DFT results

We ran Ziman's formula (on r2SCAN's electron-phonon coupling, with PBEsol's spin-orbit correction) on CsSc4SbS4 (space group #187) (spin-orbit: if heavy) and found that its d ln ρ_e-ph/dT at T = 300 K (r2SCAN, SOC-corrected where applicable) is 0.376 % per K.
When the ullmannite-type BiIrSe (210) surface is calculated with r²SCAN, the ionization energy is 4.66 eV.
When HgSiO3 (space group #82) is calculated with r2SCAN0, of the electrons alone, at long wavelengths, the birefringence magnitude is 0.039 and the index of refraction is 1.527.
When B2 CuBe is calculated with r²SCAN, the heat of formation is -0.11 eV atom⁻¹.
When Ca3Al2Ge2 (space group #71) is calculated with r²SCAN, the shear modulus G is 38 GPa and the E is 91 GPa.
We ran HSE06 on Li3YN2 (space group Ia-3) and found that its calculated smallest direct band-gap energy E_g,dir is 3.32 eV.
When BaSrMgMoO6 (space group #216) is calculated with PBEsol, the shear modulus G is 83 GPa and the E is 207 GPa.
When ordered Zr0.75Ti0.25O2 (space group #121) is calculated with r²SCAN, the optical permittivity ε_opt is 5.25, the lowest zone-center optical phonon frequency is 103 cm^-1, the highest zone-centre vibrational frequency including the LO shift is 799 cm^-1 and the mean polar phonon frequency is 129 cm^-1.